Within AM05, strontianite (strontium carbonate) (space group Pnma, No. 62) is found to have an elastic constant C33 of 100 GPa, an elastic constant C44 of 35.0 GPa and an elastic constant C66 of 24.0 GPa.